| Formula | Space group | System | Method | Result |
|---|---|---|---|---|
| RuNbO4 | Cmmm | -1.2% uniaxial strain along [010] | MACE-MPA-0 (machine-learned potential) | E_strained − E_unstrained 1.231 meV per atom; uniaxial stress (tension positive) -2.820 GPa |
| CdMgF4 | Cmmm | -3% (010) biaxial strain | GGA-PBEsol | E_strained − E_unstrained 21.11 meV per atom; average in-plane stress (σxx + σyy)/2 (tensile > 0) -8.649 GPa |
| WMoRu2Co4 | Amm2 | +3% biaxial strain in the (001) plane, other dimensions held | PET-OMat-S (machine-learned potential) | E_strained − E_unstrained 39.39 meV per atom; average in-plane stress (σxx + σyy)/2 (tensile > 0) 15.73 GPa |
| trigonal Te | P3221 | +0.8% uniaxial strain along [1-100] | GGA-PBEsol | E_strained − E_unstrained 0.172 meV per atom; uniaxial stress (tension positive) 0.233 GPa |
| TaMo3Se8 | P-6m2 | +0.8% biaxial strain in the (0001) plane | PBE+D3(BJ) | E_strained − E_unstrained 1.534 meV per atom; average in-plane stress (σxx + σyy)/2 (tensile > 0) 1.681 GPa |
| WS2 | P63/mmc | +2% biaxial strain in the (0001) plane, other dimensions held | CHGNet 0.3.0+D3(BJ) (machine-learned potential) | E_strained − E_unstrained 10.41 meV per atom; average in-plane stress (σxx + σyy)/2 (tensile > 0) 4.329 GPa |
| InGa2Al2N5 | Cm | +1.6% uniaxial strain along [001] | PET-OMat-S (machine-learned potential) | E_strained − E_unstrained 1.512 meV per atom; uniaxial stress (tension positive) 2.575 GPa |
| CoNiSi2 | Pmc21 | -0.8% biaxial strain in the (001) plane | GFN1-xTB (tight binding) | E_strained − E_unstrained 0.836 meV per atom; average in-plane stress (σxx + σyy)/2 (tensile > 0) -1.136 GPa |
| Pt2HfSSe5 | - | free-standing 2D crystal, uniaxial strain εxx = -1%, x ∥ shortest lattice vector | MACE-MPA-0 (machine-learned potential) | E_strained − E_unstrained 0.783 meV per atom; in-plane uniaxial stress (+ tensile, − compressive) -0.660 N/m |
| Al2GaInSb4 | Cm | uniaxially strained by +1% along [001] | GGA-PBEsol | E_strained − E_unstrained 0.608 meV per atom; uniaxial stress (tension positive) 0.730 GPa |
| SnTiBa2O6 | Fm-3m | +1.5% (110) biaxial strain | rigid-ion Morse (force field) | E_strained − E_unstrained 5.932 meV per atom; average in-plane stress (σxx + σyy)/2 (tensile > 0) 4.619 GPa |
| NbRuCo | Imma | -1% biaxial strain in the (100) plane | PET-OMat-S (machine-learned potential) | E_strained − E_unstrained 3.436 meV per atom; average in-plane stress (σxx + σyy)/2 (tensile > 0) -3.950 GPa |
| Nb2TiRe | P2/m | +1.2% biaxial strain in the (001) plane | PET-OMAD-S (machine-learned potential) | E_strained − E_unstrained 3.642 meV per atom; average in-plane stress (σxx + σyy)/2 (tensile > 0) 2.958 GPa |
| As4S3Se3 | - | free-standing 2D crystal, biaxial in-plane strain ε = +1% | PET-OMat-S (machine-learned potential) | E_strained − E_unstrained 0.900 meV per atom; avg. in-plane σ2D (tension > 0) 0.395 N/m |
| Hg2SeTe | P-4m2 | +3.6% shear strain between [110] and [001] | GGA-PBE | E_strained − E_unstrained 2.375 meV per atom; shearing stress (τ) 0.636 GPa |
| Al5PAs2Sb2 | Cm | -1.2% uniaxial strain along [001] | PET-MAD-S 1.6 (machine-learned potential) | E_strained − E_unstrained 1.309 meV per atom; uniaxial stress (tension positive) -1.389 GPa |
| In2PSb | R3m | +2% (0001) biaxial strain | GGA-PBE | E_strained − E_unstrained 6.925 meV per atom; average in-plane stress (σxx + σyy)/2 (tensile > 0) 1.729 GPa |
| Pr2O3 | P-3m1 | +1.5% uniaxial strain along [1-100] | SevenNet-0 (machine-learned potential) | E_strained − E_unstrained 0.697 meV per atom; uniaxial stress (tension positive) 0.919 GPa |
| titania (TiO2) | P3221 | -1.2% (11-20) biaxial strain | GGA-PBEsol | E_strained − E_unstrained 0.749 meV per atom; average in-plane stress (σxx + σyy)/2 (tensile > 0) -0.148 GPa |
| TaNbO5 | Cm | +4.5% shear strain between [100] and [010] | GGA-PBE | E_strained − E_unstrained 2.126 meV per atom; shearing stress (τ) 1.053 GPa |
| Sr6SiGeO2 | Pmma | +1.6% (001) biaxial strain | GGA-PBE | E_strained − E_unstrained 3.680 meV per atom; average in-plane stress (σxx + σyy)/2 (tensile > 0) 1.397 GPa |
| α-lithium nitride | - | +0.5% (0001) biaxial strain | GGA-PBEsol | E_strained − E_unstrained 0.084 meV per atom; average in-plane stress (σxx + σyy)/2 (tensile > 0) 0.781 GPa |
| AlGa2BAs4 | P3m1 | uniaxially strained by -4.5% along [1-100] | GGA-PBEsol | E_strained − E_unstrained 15.84 meV per atom; uniaxial stress (tension positive) -5.596 GPa |
| Mn2LaGe2 | I4/mmm | +3.38% shear, axes [001] and [100] | PET-OMat-S (machine-learned potential) | E_strained − E_unstrained 4.831 meV per atom; shearing stress (τ) 2.488 GPa |